First-principles data

| Crystal | Space group | Functional | Computed band gap Eg [eV] |
|---|---|---|---|
| LiAsN2 | I-42d | PBEsol | 3.4 |